Computed values

With r2SCAN, we obtain for a substitutional nitrogen impurity (N_O) in low-density (4.75 g cm⁻³) amorphous InGaZnO4 (O site with d(O–Ga) = 1.82 Å and d(O–In) = 2.15, 2.16 Å in the defect-free cell) (remark: a learned potential made the glass; not checked against measurements, and a related check on crystals missed; one site in one model) a reaction energy of filling the O vacancy (negative if favourable) (from ½N2, charge 0 when empty and -1 when filled, Fermi level at the conduction band minimum) of 0.21 eV and a reaction energy of filling the O vacancy (negative if favourable) (from ½N2, charge +2 when empty and -1 when filled, Fermi level at the conduction band minimum) of 0.00 eV.
Calculations on Cl on O's site in amorphous In-Ga oxide (In:Ga = 1:1) (at an O site originally bonded to Ga at 1.84 Å, Ga at 1.84 Å, In at 2.18 Å) with r2SCAN (remark: a learned potential made the glass; not checked against measurements; one site in one model) yield a reaction energy of filling the O vacancy (negative if favourable) (from ½Cl2, charge 0 when empty and +1 when filled, Fermi level at the conduction band minimum) of -2.14 eV and a reaction energy of filling the O vacancy (negative if favourable) (from ½Cl2, charge +2 when empty and +1 when filled, Fermi level at the conduction band minimum) of -1.64 eV.